Computed values

1. CaLaAuSi3 [Amm2], on the lattice of BaLaAuSi3: DFT-r2SCAN (remark: doubtful) average DOS within approximately ±0.4 eV of the Fermi level 0.365 states/eV per atom
2. cubic copper gallium selenide CuGa5Se8 [F-43m, cubic]: DFT-PBEsol average DOS within approximately ±0.4 eV of the Fermi level 0.232 states/eV per atom
3. cubic SiSb2 [Pa-3, cubic]: DFT (LDA) average DOS within approximately ±0.4 eV of the Fermi level 0.396 states/eV per atom
4. Ti6AgAu [I4/mmm]: DFT-PBE average DOS within approximately ±0.4 eV of the Fermi level 1.573 states/eV per atom, near-EF spin polarization -1.75 %, maximum spin magnetic moment on a single atom 0.171 Bohr magnetons